Computed values

Compound  Space group  System  Theory  Result
ScAl2N3  P-3m1  O substituting for N (next to 1 Al and 4 Sc), 1 in 18  HSE03  calculated width of the largest electronic gap close to EF 2.552 eV; calculated electronic gap between occupied and empty levels 0.000 eV
PdPtS2  I4122  -  vdW-DF2  bulk modulus B 84 GPa
TaNbMo2O11  R3m  sheet, 2 layers  PBE+D3(BJ)  ⟨dNN⟩ 1.813 angstrom; out-of-plane distance between the outermost atoms 17.65 angstrom; average layer-to-layer distance 8.459 angstrom
ordered GaAs₀.₄Sb₀.₆  #44  (100) face, t_film = 6.3 Å  HSEsol  conduction band minimum below the vacuum level 4.6 eV